r²SCAN predicts that interstitial H near the interface of amorphous SiO2 on amorphous InGaZnO4 (model 2) (3.5 Å into the amorphous InGaZnO4 from interface 2, bonded to 1 O at charge +1, bonded to 1 Ga + 1 In at charge -1) (remark: one site in one model; a metastable level in HSE06; the glass itself may hold the carrier; not converged with the cell's size; a charge may be bound only by the small cell; the same calculation in HSE06 missed its lab check) has an ε(0/-1) − E_VBM, a-InGaZnO4 of 0.33 eV.

HSE06 gives V_O+NH near the interface of amorphous Al2O3 on amorphous InGaZnO4 (0.7 Å into the amorphous InGaZnO4 from interface 2) (remark: one site in one model; a metastable level; the glass itself may hold the carrier; the passivant doesn't stay bonded at the defect; includes a wider rearrangement of the stack; this method missed its lab check) an ε(+2/+1) − E_VBM, a-InGaZnO4 of 2.17 eV.